DFT results

* monoclinic InAu3Ag2 in C2: SevenNet-l3i5 (machine-learned potential) bulk modulus 98 GPa
* monoclinic Bi4Pt2Rh in C2/m: DFT-PBEsol bulk modulus 94 GPa
* tetragonal Bi3Pd4 in I4/mmm: MACE-MPA-0 (machine-learned potential) bulk modulus 93 GPa
* monoclinic Ni5Fe4Y2La in C2: MACE-MPA-0 (machine-learned potential) bulk modulus 107 GPa